Cs2NiAs2 (cesium nickel arsenide) [Cmcm, no. 63] was studied in DFT-HSE06, where its calculated bandgap equals 1.59 eV.

K2TiF6 (potassium hexafluorotitanate(IV)) [P-3m1, no. 164] was studied in PBE0, where its formation energy equals -3.42 eV/atom.

Within r²SCAN+rVV10, Hg5W3S6 (mercury tungsten sulfide) [P31m, no. 157] is found to have a density ρ of 9.31 g/cm^3, an energy above the convex hull of competing phases of 52 meV/atom, a cohesive energy (E_coh) of 3.92 eV/atom and a density of states at the Fermi level of 0.00 per eV per atom.

Within r²SCAN+rVV10, Cs2FeSbS4 [C2] is found to have a largest atomic magnetic moment of 3.31 μ_B, a saturation magnetic polarisation Js of 0.00 T and a ferromagnetic stabilization energy relative to the lowest competing magnetic order of -560 meV per magnetic atom.

Within r²SCAN+U, CrSiO4 [I41md] is found to have a density ρ of 4.64 g/cm^3, an energy above the convex hull of competing phases of 109 meV/atom and a density of states at the Fermi level of 0.04 per eV per atom.

rocksalt strontium telluride [Fm-3m, no. 225] was studied in DFT-r2SCAN, where its density ρ equals 4.74 g/cm^3 and its cohesive energy (E_coh) equals 4.07 eV/atom. Experimentally, SrTe (Fm-3m) has a density of 4.83 g/cm³ (rock-salt) and a cohesive energy of 165 kcal/mol.

Within r²SCAN+U, Na3Fe4O8 [P-4] is found to have an average volume per atom of 13.6 Å³/atom.

Within DFT-r2SCAN, KTl intermetallic [P-62m, no. 189] is found to have a formation energy of -0.14 eV/atom. Measurements on KTl (Cmce) find a formation enthalpy of -13.5 kcal/mol (298 K).

BaAl2 intermetallic [Imma, no. 74] was studied in DFT-r2SCAN, where its net spin moment equals 0.00 Bohr magnetons per atom.

Co4Cr16O39 (cobalt chromium oxide) [Pmm2, no. 25] was studied in DFT-r2SCAN, where its formation energy equals -1.97 eV/atom.

Cs3V2Cl9 (cesium vanadium chloride) [P6_3/mmc, no. 194] was studied in r²SCAN+U (remark: the magnetic order is undecided), where its net spin moment equals 0.00 Bohr magnetons per atom.

Bi2CoFeO6 (bismuth cobalt iron oxide) [P4mm, no. 99] was studied in r²SCAN+U, where its net spin moment equals 0.00 Bohr magnetons per atom.

Li3Sc5Pt4Si4 (lithium scandium platinum silicide) [P-43m, no. 215] was studied in DFT-r2SCAN, where its net spin moment equals 0.12 Bohr magnetons per atom.

Within r²SCAN+U+rVV10, TiVBr6 [C2] (remark: the magnetic order is undecided) is found to have a largest atomic magnetic moment of 1.86 μ_B, a saturation magnetic polarisation Js of 0.16 T and a ferromagnetic stabilization energy relative to the lowest competing magnetic order of 0.0 meV per magnetic atom.

Within r²SCAN+rVV10, Ba2Pd [P-3m1] is found to have a net spin moment of 0.00 Bohr magnetons per atom.

Na3Mn3BiP2 (sodium manganese bismuth phosphide) [C2/m, no. 12] was studied in r²SCAN+rVV10, where its ferromagnetic stabilization energy relative to the lowest competing magnetic order equals -455 meV per magnetic atom.

Within PBE0, cristobalite-type boron phosphate [I-4, no. 82] is found to have a DFT-PBE0 energy gap Eg of 10.29 eV.

Within TASK, LiIrSiO4 [Imma] is found to have a calculated difference between the minimum direct gap and the fundamental gap with the TASK functional of 0.02 eV.

Within DFT-HSE06, F2GaHO [P1, no. 1] is found to have a calculated bandgap of 6.20 eV.

Within DFT-r2SCAN, Cs2Cu2F9 (cesium copper fluoride) [P4/mmm, no. 123] is found to have a largest atomic magnetic moment of 0.32 μ_B, a saturation magnetic polarisation Js of 0.04 T and a ferromagnetic stabilization energy relative to the lowest competing magnetic order of 0.0 meV per magnetic atom.

Within DFT-HSE06, Ac2S3 [Pnma] is found to have a calculated min. direct gap of 2.11 eV.

Within DFT-HSE06, KTl3CuCl5 (potassium thallium copper chloride) [Amm2, no. 38] is found to have a calculated bandgap of 2.67 eV.

Within DFT-PBE, Li2MgSb (lithium magnesium antimonide) [Fm-3m, no. 225] is found to have a net spin moment of 0.00 Bohr magnetons per atom.

Within r²SCAN+rVV10, full-Heusler Ba2HgPb is found to have a G of 19 GPa and a Young's modulus E of 47 GPa.

Cs2CoCrO4 (cesium cobalt chromium oxide) [I-4, no. 82] was studied in r²SCAN+rVV10, where its formation energy equals -1.82 eV/atom.

O6SSc2 [C2/c, no. 15] was studied in DFT-HSE06, where its calculated bandgap equals 5.67 eV.

ReP2 [Pnnm] (no spin) was studied in DFT-PBE, where its density ρ equals 8.93 g/cm^3, its cohesive energy (E_coh) equals 5.25 eV/atom and its density of states at the Fermi level equals 0.45 per eV per atom. Experiment gives ReP2 (cubic) a density of 8.83 g/cm³.

Ba2BiCoO6 (barium bismuth cobalt oxide) [I4/mmm, no. 139] was studied in r²SCAN+U, where its largest atomic magnetic moment equals 2.86 μ_B, its saturation magnetic polarisation Js equals 0.00 T and its ferromagnetic stabilization energy relative to the lowest competing magnetic order equals -120 meV per magnetic atom.

GdPt2Sn [P63/mmc] was studied in DFT-r2SCAN, where its net spin moment equals 1.80 Bohr magnetons per atom.

Within DFT-r2SCAN, SrPtGe3 (strontium platinum germanide) [I4mm, no. 107] is found to have a net spin moment of 0.00 Bohr magnetons per atom.

Within r²SCAN+rVV10, LiRaBi [P63/mmc] is found to have a density ρ of 6.91 g/cm^3, an energy above the convex hull of competing phases of -62 meV/atom and a cohesive energy (E_coh) of 2.89 eV/atom.

Within r²SCAN0, β1-F6K2Th is found to have a net spin moment of 0.00 Bohr magnetons per atom.